First-principles data

Compound  Symmetry  Case  Method  Remark  Lowest stable charge [e]
monoclinic hafnia  P21/c  F_i–Si_Hf  HSE06  some electrons of Si_Hf–F_i(-3) may be the host's own; Si_Hf–F_i can rearrange into a lower defect; shallow levels aren't counted  -3